compound; symmetry; theory; remark; bulk modulus [GPa]; expt.
zirconium tungstate (ZrW2O8); P-3m1; HSE06+D3; doubtful: the cell is unstable against strain in DFT; 35; ZrW2O8 (cubic, P213): bulk modulus = 72.5 GPa
HfTi2Mo9; Immm; PET-MAD-S 1.6 (machine-learned potential); -; 180; -
Pd2AuGa2 intermetallic; P4/mbm; DFT (PBEsol); -; 160; -
BaCd intermetallic; Pmma; HSE06 hybrid DFT; -; 19; -
Li3Ba3SbBi2; P-62m; MACE-MPA-0 (machine-learned potential); -; 25; -
CsHSe; R3m; r2SCAN meta-GGA; -; 10; -
rubidium calcium chloride RbCa2Cl5; Immm; PET-OMAD-S+D3(BJ) (machine-learned potential); -; 31; -
Ta3Au2; I4/mmm; PET-MAD-S 1.6 (machine-learned potential); -; 181; -